We ran DD-r2SCANH on O2Te (Fdd2) and found that its calculated band gap is 5.3 eV. In experiments on O2Te (amorphous), the optical gap is 3.79 eV (bulk glass).